DFT results

compound; symmetry; functional; remark; calculated band gap [eV]
monoclinic Ag2Br8CeSn; P2/m, #10; r²SCAN+rVV10; -; 0.00
hexagonal Ni5Pt; P-62m, #189; DFT-r2SCAN; -; 0.00
hexagonal BNdNi4; P6/mmm, #191; DFT-r2SCAN; 4f levels left out; 0.00
cubic CoFeTi2; Fm-3m, #225; DFT-r2SCAN; -; 0.00
rhombohedral CdPbS2; R-3m, #166; DFT-HSE06; -; 1.53
hexagonal B3F12Sr; P6_3/m, #176; DFT-HSE06; -; 0.00
YRhO3; C2/c; DFT-HSE06; -; 2.62
tetragonal As2Mg4O; I4/mmm, #139; DFT-HSE06; -; 1.78
orthorhombic AgPbS4U; Imma, #74; DFT-HSE06; -; 1.18
monoclinic I4TlY; C2/m, #12; DFT-HSE06; -; 2.46
monoclinic CaCoLaNbO6; Pc, #7; DFT-HSE06; -; 3.88
tetragonal CaMg6O8Zn; P4/mmm, #123; DFT-HSE06; -; 4.80
triclinic Rb2STe2V; P-1, #2; DFT-HSE06; -; 1.90
orthorhombic CrF8GaNa2; Cmmm, #65; DFT-HSE06; -; 5.22
Fr2RbAsI6; Fm-3m; r²SCAN+rVV10; -; 2.54
CmCoH6; R-3m; DFT-HSE06; -; 1.78